Calculated properties

* one Sb atom in Ru(10-10) (substitutional site, top surface layer): rev-vdW-DF2 height of Sb above the clean surface's top atoms 0.44 Å, displacement of Sb from the lattice site 0.44 Å, distance from Sb to the nearest Ru 2.78 Å, Bader charge of Sb 0.19 e, largest displacement of a host atom 0.11 Å
* β-N4Si3, substitutional tin impurity at the silicon site, energetically preferred configuration in each charge state: DD-r2SCAN (remark: not checked against measurements) relaxation volume (charge -2, Fermi level at the valence band top) 10.0 Å³, relaxation volume (charge -2, Fermi level at the conduction band bottom) 5.5 Å³, slope of the formation energy with tensile biaxial strain in the (001) plane (charge -2, Fermi level at the valence band top) -361 meV/%, slope of the formation energy with tensile strain under uniaxial stress along [100] (charge -2, Fermi level at the valence band top, minimum over orientations) -254 meV/%, slope of the formation energy with tensile strain under uniaxial stress along [100] (charge -2, Fermi level at the valence band top, maximum over orientations) 30 meV/%
* HCl adsorbate on a clean GaP(110) substrate, intact molecule, surface coverage 0.80 nm^-2: RPBE-D3//r2SCAN+rVV10 (remark: the same calculation in r2SCAN+rVV10 missed its lab check; at best metastable, as a reacted form is lower in r2SCAN+rVV10) adsorption energy (negative if bound) -0.24 eV
* antipolar orthorhombic (Pbca) ZrO2, clamped to the polar phase's (111) plane at -3% biaxial strain, in its own lowest orientation: r2SCAN+rVV10 (remark: not checked against measurements) energy relative to the polar Pca21 film -23.8 meV per formula unit
* ordered Hf0.5Zr0.5O2 [#2], substitutional carbon impurity at the hafnium site, chemically ordered alloy, elemental reservoirs (Δμ_i = 0 for all species): rev-vdW-DF2 with HSE06 band edges (remark: not checked against measurements) formation energy with Fermi level in mid gap 8.85 eV, most stable charge with Fermi level in mid gap 0.00 e
* bare (110)-oriented molybdenum surface, C atom (bonded to H and 2 C, and to Mo of the surface) of intact adsorbed acetylacetone (enol), adsorbed at a surface density of 0.89 × 10¹⁴ per cm²: r2SCAN on r2SCAN+rVV10 geometries Bader charge of C (ground state) -0.17 e, Bader charge of C (with the core hole, counting its charge) -1.27 e, adsorbate's gain of Bader electrons with the core hole (which overstates the charge transfer) 0.84
* gas-phase reaction Ge2H6 + NH3 → GeH2(GeH3)(NH2) + H2: transition-state theory on ωB97M-V//PBE0-D3(BJ) (remark: not checked against measurements; the barrier from the reactants' complex may be much higher) log10 of the rate per molecule in s⁻¹ under 100 Pa of the co-reactant (200 °C) -19.1, log10 of the rate per molecule in s⁻¹ under 100 Pa of the co-reactant (300 °C) -15.2, log10 of the rate per molecule in s⁻¹ under 100 Pa of the co-reactant (400 °C) -12.4
* exchange reaction SiHCl3(g) + AlI3(g) → SiHCl2I(g) + AlClI2(g): r2SCAN-D4//ωB97X-D3(BJ) (remark: not checked against measurements) reaction enthalpy at 298 K 8.7 kJ/mol
* W (110), bare, reaction Hf(OtBu)4 → C16H35HfO4* + H* (by C-H scission; Hf(OtBu)4 = tetrakis(tert-butoxo)hafnium) at a full inhibitor layer of butanal (bound by butanal → C4H7O* + ½ H2; 4.0 per nm²), less one molecule per cell,, supercell area 1.48 nm², p_gas = 10 Pa: transition-state theory on optB88-vdW//r2SCAN+rVV10 (remark: not checked against measurements; with estimated vibrations) Arrhenius activation energy of the reaction from the adsorbed state (250 °C) 0.85 eV, log10 of the rate constant of the reaction from the adsorbed state in s⁻¹ (250 °C) 1.5, log10 of the reverse rate constant in s⁻¹ (250 °C) 6.4, log10 of the reaction probability per collision (250 °C) -6.5
* gas-phase reaction Ti(CH3CH(CH3)O)4 → Ti(CH3CH(CH3)O)3(CH3) + CH3CHO: ωB97M(2)//PBE0-D3(BJ) (remark: not checked against measurements) reaction enthalpy at 298 K 194.0 kJ/mol
* initially bare amorphous InGaZnO4, after adsorbing 12.0 H per nm², removal of one surface atom as H2O(g), 1.16 nm² cell: r2SCAN+rVV10 (remark: not checked against measurements; a rebuilt layer, which a real surface needn't reach; an upper bound; one patch of a glass that a learned potential made) removal energy (at the easiest site found, with any ligands taken from the surface) 1.37 eV
* a-SiO2 (4.1 OH/nm²), reaction [C4H9O3P]H* + HfCp2Me2 → [C4H9O3P]Hf(C5H5)2Me* + CH4 (HfCp2Me2 = bis(cyclopentadienyl)dimethylhafnium) at a full inhibitor layer of butylphosphonic acid (bound by BuPO3H2 + OH* → PC4H10O3* + H2O; 3.4 per nm²), less one molecule per cell,, 1.45 nm² of surface per supercell: r2SCAN+rVV10 (remark: one patch of a glass that a learned potential made; the slab has a lower form) reacting H-C distance at the transition state 1.71 Å, reacting Hf-O distance at the transition state 2.45 Å, reacting O-H distance at the transition state 1.01 Å, reacting Hf-C distance at the transition state 2.41 Å
* dissociation of adsorbed CHC into adsorbed C2 and H on the Al/Co-terminated CoAl(110) surface: r2SCAN+rVV10//rev-vdW-DF2 (remark: the same calculation in rev-vdW-DF2 missed its lab check; the slab's lower magnetic state isn't used) activation barrier from the adsorbed reactant 1.34 eV
* HF adsorbed on bare α-Al2O3(1-102), coverage 0.82 per nm², reacted: split into F (on Al) and H (on O), 1 F-H bond opened: r2SCAN+rVV10 nonlocal dispersion term of the adsorption energy -0.09 eV
* AlMe3 adsorbed on a free monolayer of MoS2, intact molecule, surface coverage 0.72 nm^-2: r2SCAN+rVV10 (remark: not checked against measurements; counts from the monomer, though the vapour can be largely dimers) adsorption energy (negative if bound) -0.54 eV
* aqueous Si–N cleavage of the Si(NHSiH3)2F-NHSiH3 cluster model of SiN_x with water as the reactant and HF as the promoter, 3 added explicit waters, c(etchant) = 1 mol/L, along the associative path: r2SCAN-D4/SMD//B3LYP-D4 (remark: this method missed its lab check) Gibbs energy of the reactant complex relative to the separated reactants (25 °C) 20.7 kJ/mol, Gibbs energy of the first transition state relative to the separated reactants (Si-O forms, 25 °C) 48.6 kJ/mol, Gibbs energy of the first intermediate relative to the separated reactants (adduct, 25 °C) 35.9 kJ/mol, Gibbs energy of the second transition state relative to the separated reactants (2 H transfers, 25 °C) 43.9 kJ/mol, Gibbs energy of the second intermediate relative to the separated reactants (adduct, 25 °C) 12.8 kJ/mol, Gibbs energy of the third intermediate relative to the separated reactants (adduct, 25 °C) 15.0 kJ/mol